CaSb in No. 189 / r²SCAN / mean atomic volume: 32.6 Å3/atom
Rb2Cu2TeS in No. 11, nickel-for-copper substitution (NiCu) / r²SCAN, against HSE06's band edges / donor ionisation energy (E_C − E_D): 2.15 eV / defect acceptor level above the valence band edge: 2.20 eV / deepest defect level measured from the nearest band edge: 0.51 eV / acceptor-related emission peak energy: 1.95 eV / classical capture barrier height in the configuration coordinate diagram: 4.98 eV
Pt2B in Cmcm, (021) surface / r²SCAN+rVV10 / surface formation energy: 1.69 J/m²
Cd4Te2SeS in No. 7 / r²SCAN+rVV10 / bulk modulus K: 50 GPa
SrY2ZrN4 in Cmmm / r²SCAN / calculated min. direct gap: 0.58 eV
CsNa2Ti30Mo6N39 in No. 147 / r²SCAN / mean atomic volume: 10.1 Å3/atom
BaPtSi in No. 198 / GGA-PBEsol / bulk modulus K: 82 GPa
ordered In0.5Ga0.5Te in No. 58 / HSE / mean atomic volume: 36.1 Å3/atom